First-principles data

Compound	Symmetry	Case	Functional	Remark	Result
gas-phase reaction NiCl₂ + N₂H₄ → Ni(NH₂NH)Cl + HCl	-	-	ωB97X-D3(BJ)	a ground state's spin is unsure	ΔrS(298 K, 1 bar) 9.2 J/(mol K); ΔZPVE from reactants to products -15.1 kJ mol⁻¹
InGaZnO₄ (amorphous, low density, 4.75 g/cm³)	-	In atom (with a share of the trapped electrons; neighbours O at 2.02, 2.03 and 2.12 Å; nearest metal Ga at 2.80 Å; 1.83 Å from the defect) at an O vacancy (charge 0; the missing O was bonded to 2 In and 1 Ga; nearest metals In at 1.7 Å, Ga at 1.7 Å, In at 1.8 Å, Zn at 3.4 Å and In at 3.8 Å)	HSE06 ΔSCF on r²SCAN geometries	not checked against measurements; a learned potential made the glass	In 3d core-level shift (CLS) from the mean In binding energy in the pristine film -0.02 eV
Hf₀.₅Zr₀.₅O₂:Si (polar orthorhombic, Pca2_1) with Si on 3.12% of cation sites and 3.12% of O sites vacant, the vacancies uncompensated	-	fully relaxed, single Zr₁₆Hf₁₅SiO₆₂ SQS	r²SCAN+rVV10	not checked against measurements	lattice constant a 5.252 Å; lattice constant b 5.020 Å; unit-cell parameter c 5.067 Å
Cl transfer from adsorbed Al(acac)Cl to the Al/Co-terminated CoAl(110) surface to leave adsorbed Al(acac)	-	acac: acetylacetonate	RPBE//rev-vdW-DF2	this method puts whole depositions too far uphill; the program warned about an electronic state	reaction energy at infinite separation of the adsorbed species -0.71 eV
hexagonal CdS	-	molybdenum replacing cadmium	HSE	less sure for a partly filled d or f shell	(2+/+) level relative to the valence band maximum 1.31 eV; (2+/+) level's depth below the conduction band minimum 0.92 eV; (+/0) level relative to the valence band maximum 1.90 eV; (+/0) level's depth below the conduction band minimum 0.33 eV
alpha-Al₂O₃	R-3c, no. 167	aluminum vacancy adjacent to carbon replacing aluminum, charge +1, spin 3/2, about C1 symmetry, nucleus: Al with 6 O at 1.83 to 1.98 Å, 1.87 Å from the atom with the most spin	DD-PBE0 on HSE06 geometries	a state with opposed spins is lower; the ground state is unsure; the isotropic part lacks core polarization	²⁷Al Fermi contact coupling A_iso -9.01 MHz; ²⁷Al dipolar hyperfine coupling b (A∥ = a_iso + 2b) 0.40 MHz
V_O defect in the interface region of a-SiO₂ on a-InGaZnO₄	-	3.3 Å from interface 1 in a-InGaZnO₄, coordinated by 1 Ga, 1 In and 2 Zn, EF at the a-InGaZnO₄ VBM, chemical potential referenced to O₂ molecules	HISS	one site in one model; includes a wider rearrangement of the stack; not converged with the cell's size; a lower structure may be missing; not checked against measurements	formation energy (q = +2) -3.03 eV
hydrogenated amorphous silicon (a-Si:H) containing 10% hydrogen (H₁₂Si₁₀₈ supercell)	-	one Ne atom, at the bottleneck of one cell, 8-membered Si ring, centered 1.15 Å from the nearest atom of the unperturbed glass, shortest contact Ne–H 2.02 Å	r²SCAN on r²SCAN+rVV10 geometries	not checked against measurements; a learned potential made the glass; the top is approximate, as no saddle converged	activation energy for permeation, from the gas phase to the top of the easiest path through the glass 2.26 eV; diffusion barrier (highest point on the lowest-barrier path through the glass, relative to the lowest-energy site) 2.32 eV
T-phase (P42/nmc) Hf₀.₅Zr₀.₅O₂ (101) film with 6 layers of metal ions and vacuum on both sides	-	indices defined for lattice constants 3.6, 3.6, 5.2 Å, hafnium and zirconium occupying alternate planes, double-sided adsorption with 2 H₂O per side in a 45 Å² cell	r²SCAN+rVV10	not checked against measurements; sensitive to the arrangement of H; the k-mesh can miss a band edge	ionisation potential referenced to the higher of the two faces' vacuum levels 7.05 eV; ionization energy of the surface with the lower vacuum level 6.89 eV; E_vac − E_CBM at the surface with the higher vacuum level 2.23 eV; lower-vacuum-level-side electron affinity 2.07 eV; computed band gap Eg (counting any surface states) 4.82 eV
Ru₇Sc₄Ge₆	Im-3m, no. 229	cell and coordinates from the r²SCAN meta-GGA	LAK	-	Sharvin conductance per unit area through the (001) plane 0.303 ×10¹⁵ S/m²; Sharvin conductance per unit area through the (110) plane 0.307 ×10¹⁵ S/m²; Sharvin conductance per unit area through the (111) plane 0.307 ×10¹⁵ S/m²
an O vacancy holding two H in amorphous In-Ga-Zn oxide (In:Ga:Zn = 4:2:3)	-	mean over sites, Fermi level at the conduction band minimum, against ½O2 and ½H2	HISS	a learned potential made the glass; not checked against measurements	defect formation energy, q = +2 3.11 eV; defect formation energy, q = 0 3.97 eV
Ca/Ti co-substituted wurtzite AlN with cation-site fractions of 16.7% Ca and 16.7% Ti	-	(0001) growth plane, -3% biaxial strain, disorder represented by a single quasi-random Al₃₂Ca₈Ti₈N₄₈ supercell	r²SCAN	not checked against measurements	lattice constant a 3.157 Å; unit-cell parameter c 5.245 Å
isolated neutral Se–La diatomic system	-	lowest-energy spin-unrestricted solution found	scalar-relativistic r²SCAN	-	expectation value of S² at a separation of 2.2 Å 0.75
δ-ZnCl₂(100) surface	-	reaction Zn* + 2 Cl* + HNMe2(g) → Zn vacancy + ZnCl(NMe2)(g) + HCl(g) at a top Zn atom (originally bonded to 4 Cl), 1.82 nm² surface cell	rev-vdW-DF2//r²SCAN+rVV10	r2SCAN+rVV10 missed its lab check on which materials etch	ΔE_rxn per atom removed (overall reaction) 3.38 eV
TaN	P-6m2, no. 187	freestanding 0.92-nm-diameter nanowire oriented along the [2-1-10] direction, longitudinal transport at 300 K, one 18-atom Ta₉N₉ unit per period	RPBE on rescaled r²SCAN geometries	not checked against measurements; functionals differ widely on its moments; another spin state competes	ballistic conductance at -0.2 eV relative to the Fermi level 4.77 G₀; ballistic conductance at -0.1 eV relative to the Fermi level 4.50 G₀; ballistic conductance at +0.1 eV relative to the Fermi level 4.91 G₀; ballistic conductance at +0.2 eV relative to the Fermi level 4.65 G₀
AlAs	-	hydrogen interstitial, net charge -1 e	PBEsol (partly with r²SCAN force constants) + T-matrix	not checked against measurements; the defect's scattering is probably a little low; a weak resonance can come from the cell's size	frequency of resonant phonon scattering 1.7 THz